First-principles data

Q: What does LAK on r²SCAN geometries give for an O atom (bonded to 1 Ga and 3 Zn; to 1 Ga and 2 Zn without the defect; 2.50 Å from the defect) at interstitial H (charge -1; as H on metal; nearest metals In at 1.9 Å, Zn at 2.1 Å, Ga at 2.1 Å, Zn at 2.3 Å and In at 3.1 Å) in InGaZnO4 with an amorphous structure (remark: such values missed their lab check; a learned potential made the glass; usually not the lowest form at this charge)?
A: The ¹⁷O quadrupole coupling C_Q (eQV_zz/h) is 3.65 MHz.